Sr2TiSnO6 (I4/m) was studied in PBE, where its average electron effective mass equals 0.61 m_0.